At the HSE06 + transition-state theory with a kT/h prefactor level, the •Ge≡O3 defect near the GeO₂/Ge(001) interface (3.7 Å into the amorphous GeO2 from interface 2, total charge 0, reaction: Ge• + HF → Ge-F + H) (remark: one path at one site in one model; the path isn't fully converged; not checked against measurements) shows a log10 of the forward rate constant (s⁻¹) from the ZPE-corrected barrier at 125 °C of -8.1, a log10 of the forward rate constant (s⁻¹) from the ZPE-corrected barrier at 400 °C of 0.7, a log10 of the ZPE-corrected reverse rate constant in s⁻¹ at 125 °C of 4.6 and a log10 of the ZPE-corrected reverse rate constant in s⁻¹ at 400 °C of 8.2. According to r2SCAN + transition-state theory with a kT/h prefactor, a non-defective Si-O bond near the SiO₂-on-GaN(1-100) interface (1.3 Å into the amorphous SiO2 from interface 1, total charge 0, reaction: Si-O + H2O → Si-OH + H-O) (remark: one path at one site in one model; the bonds that change differ from those named; may include a change elsewhere in the stack; not checked against measurements) has a log10 of the forward rate constant (s⁻¹) from the ZPE-corrected barrier at 125 °C of -13.2, a log10 of the forward rate constant (s⁻¹) from the ZPE-corrected barrier at 400 °C of -2.3, a log10 of the ZPE-corrected reverse rate constant in s⁻¹ at 125 °C of -17.8 and a log10 of the ZPE-corrected reverse rate constant in s⁻¹ at 400 °C of -5.0. At the r2SCAN + transition-state theory with a kT/h prefactor level, a three-Ga-backed As dangling-bond trap near the HfO₂-on-GaAs(110) interface (1.2 Å into the GaAs from interface 2, the lower (110) face of GaAs against HfO2, total charge 0, reaction: As• + NH3 → As-NH2 + H) (remark: one path at one site in one model; the released atom ends up bonded, not free; more than one step, with one saddle converged; not checked against measurements) shows a log10 of the forward rate constant (s⁻¹) from the ZPE-corrected barrier at 125 °C of -13.7 and a log10 of the forward rate constant (s⁻¹) from the ZPE-corrected barrier at 400 °C of -2.6. At the HSE06 + transition-state theory with a kT/h prefactor level, an O vacancy near the interface of orthorhombic HfO2(100) on amorphous SiO2 (1.8 Å into the orthorhombic HfO2 from interface 2, total charge +1, reaction: H in the O vacancy → the vacancy + H on a nearby anion) (remark: one path at one site in one model; not checked against measurements) shows a log10 of the forward rate constant (s⁻¹) from the ZPE-corrected barrier at 125 °C of -16.8, a log10 of the forward rate constant (s⁻¹) from the ZPE-corrected barrier at 400 °C of -4.4, a log10 of the ZPE-corrected reverse rate constant in s⁻¹ at 125 °C of 2.6 and a log10 of the ZPE-corrected reverse rate constant in s⁻¹ at 400 °C of 7.1. According to r2SCAN + transition-state theory with a kT/h prefactor, a Si dangling bond (backed by three O) near the interface of SiO2 on Si0.75Ge0.25(001) strained to Si (3.6 Å into the amorphous SiO2 from interface 2, total charge +1, reaction: Si-H → bare Si + H on a nearby anion) (remark: one path at one site in one model; a carrier stays in the bands, so the reacting atoms have another charge; the same calculation in HSE06 missed its lab check) has a log10 of the forward rate constant (s⁻¹) from the ZPE-corrected barrier at 125 °C of -33.2, a log10 of the forward rate constant (s⁻¹) from the ZPE-corrected barrier at 400 °C of -14.1, a log10 of the ZPE-corrected reverse rate constant in s⁻¹ at 125 °C of 0.9 and a log10 of the ZPE-corrected reverse rate constant in s⁻¹ at 400 °C of 6.1. At the r2SCAN+rVV10 + transition-state theory with a kT/h prefactor level, a Si₂Ge≡Si• defect at the SiO₂/Si₀.₅Ge₀.₅(001) interface, Si₀.₅Ge₀.₅ pseudomorphic to Si (0.8 Å into the Si0.5Ge0.5 from interface 2, total charge 0, reaction: Si-H + NH3 → Si-NH2 + H2) (remark: one path at one site in one model; may include a change elsewhere in the stack; not checked against measurements) shows a log10 of the forward rate constant (s⁻¹) from the ZPE-corrected barrier at 125 °C of 2.5, a log10 of the forward rate constant (s⁻¹) from the ZPE-corrected barrier at 400 °C of 7.0, a log10 of the ZPE-corrected reverse rate constant in s⁻¹ at 125 °C of 0.2 and a log10 of the ZPE-corrected reverse rate constant in s⁻¹ at 400 °C of 5.6. At the r2SCAN + transition-state theory with a kT/h prefactor level, a C dangling bond (backed by three Si) near the interface of SiO2 on the polar faces of 4H-SiC (0.8 Å into the 4H-SiC from interface 2, the C face, (000-1), of 4H-SiC against SiO2, total charge 0, reaction: C-H + H2O → C-OH + H2) (remark: one path at one site in one model; a lower spin state wasn't relaxed; not checked against measurements) shows a log10 of the forward rate constant (s⁻¹) from the ZPE-corrected barrier at 125 °C of -60.9, a log10 of the forward rate constant (s⁻¹) from the ZPE-corrected barrier at 400 °C of -30.5, a log10 of the ZPE-corrected reverse rate constant in s⁻¹ at 125 °C of -35.0 and a log10 of the ZPE-corrected reverse rate constant in s⁻¹ at 400 °C of -15.2. At the HSE06 + transition-state theory with a kT/h prefactor level, a regular Ge-O bond near the HfO₂/Ge(001) interface (0.0 Å into the Ge from interface 1, the upper (001) face of Ge against HfO2, total charge 0, reaction: Ge-O + H2 → Ge-H + H-O) (remark: one path at one site in one model; the bonds that change differ from those named; an end point may not be fully relaxed; the path dips below its start; not checked against measurements) shows a log10 of the forward rate constant (s⁻¹) from the ZPE-corrected barrier at 125 °C of -7.8 and a log10 of the forward rate constant (s⁻¹) from the ZPE-corrected barrier at 400 °C of 0.9. According to HISS + transition-state theory with a kT/h prefactor, a Si dangling bond (backed by three Si, a centre of the Pb family) near the interface of SiO2 on Si(001) (0.9 Å into the Si from interface 1, total charge 0, reaction: Si-H + H′2 → Si-H′ + HH′) (remark: one path at one site in one model; the same calculation in HSE06 missed its lab check) has a log10 of the forward rate constant (s⁻¹) from the ZPE-corrected barrier at 125 °C of -22.9, a log10 of the forward rate constant (s⁻¹) from the ZPE-corrected barrier at 400 °C of -8.1, a log10 of the ZPE-corrected reverse rate constant in s⁻¹ at 125 °C of -21.2 and a log10 of the ZPE-corrected reverse rate constant in s⁻¹ at 400 °C of -7.0. According to HISS + transition-state theory with a kT/h prefactor, an O dangling bond (backed by one Al and one H) near the interface of amorphous Al2O3 on monolayer WSe2 (0.9 Å into the amorphous Al2O3 from interface 2, total charge 0, reaction: O-H → bare O + H on a nearby anion) (remark: one path at one site in one model; not checked against measurements) has a log10 of the forward rate constant (s⁻¹) from the ZPE-corrected barrier at 125 °C of 2.3 and a log10 of the forward rate constant (s⁻¹) from the ZPE-corrected barrier at 400 °C of 6.9.